DFT results

HISS gives interstitial hydrogen near the Al₂O₃/Ge(001) heterointerface (1.8 Å into the amorphous Al2O3 from interface 1, the upper (001) face of Ge against Al2O3, bonded to 1 O at charge +1, bonded to 1 O at charge -1) (remark: one site in one model; the H stays a proton, with its electrons on the stack's own atoms; the same calculation in HSE06 missed its lab check) an energy of the +1/-1 charge transition level above the valence-band maximum of germanium of 0.81 eV. HISS gives oxygen vacancy near the GeO₂/Ge(110) interface (layer: amorphous GeO₂, distance from interface 1: 0.6 Å, bonded atoms: 2 Ge) (remark: one site in one model; one charge is only metastable; the same calculation in HSE06 missed its lab check) an energy of the +2/+1 charge transition level above the valence-band maximum of germanium of -0.46 eV, an energy of the +2/0 charge transition level above the valence-band maximum of germanium of -0.58 eV and an energy of the +1/0 charge transition level above the valence-band maximum of germanium of -0.70 eV. HSE06 hybrid DFT gives an O vacancy near the interface of HfO2 on Ge(001) (0.4 Å into the amorphous HfO2 from interface 1, the upper (001) face of Ge against HfO2) (remark: one site in one model; one charge is only metastable; this method missed its lab check) an energy of the 0/-2 charge transition level above the valence-band maximum of germanium of 0.81 eV.